Simulation summary

InGaZnO4 (amorphous, low density, 4.75 g/cm³), In atom (neighbours O at 2.06, 2.10, 2.13, 2.18 and 2.23 Å; H at 2.30 Å; nearest metal Ga at 2.90 Å; 2.3 Å from the defect) at interstitial H (charge 0; as H on metal; nearest metals In at 2.3 Å, In at 2.5 Å, In at 2.6 Å, Ga at 2.7 Å and In at 2.8 Å); LAK on r2SCAN geometries (remark: a learned potential made the glass; the structure isn't a minimum in HSE06; the isotropic part lacks core polarization; this form is never the stable one in HSE06); isotropic ¹¹⁵In hyperfine coupling: -205 MHz; principal ¹¹⁵In hyperfine value (smallest in size): -192 MHz; principal ¹¹⁵In hyperfine value (middle in size): -210 MHz; principal ¹¹⁵In hyperfine value (largest in size): -214 MHz
a-SiO2 slab with 4.1 surface OH per nm², reaction [C4H9O3P]H* + HfCl4 → [C4H9O3P]HfCl3* + HCl at a full inhibitor layer of butylphosphonic acid (bound by BuPO3H2 + OH* → PC4H10O3* + H2O; 3.4 per nm²), supercell area of 1.45 nm²; ωB97M-V//r2SCAN+rVV10 (remark: not checked against measurements; a chelated product may be lower; one patch of a glass that a learned potential made; the slab has a lower form); reaction energy (from the separated reactants to the adsorbed products): -1.50 eV